Calculated properties

- CoMn8 in No. 139: r2SCAN magnetic moment per atom 0.00 μ_B/atom
- CoCu3Sr2Ba2O12 in No. 6: HSE06 calculated E_gap 0.00 eV
- InHg2AgTe4 in No. 121: HSE06 with spin–orbit coupling largest eigenvalue of the hole effective mass tensor 0.47 m0, mh* (DOS) 0.52 m0, Nv at 300 K 9.4e+18 cm⁻³
- ZnRu6P4 in No. 187: r2SCAN mean atoms-in-molecules (AIM) charge on Ru 0.06 e, mean atoms-in-molecules (AIM) charge on Zn 0.68 e, mean atoms-in-molecules (AIM) charge on P -0.26 e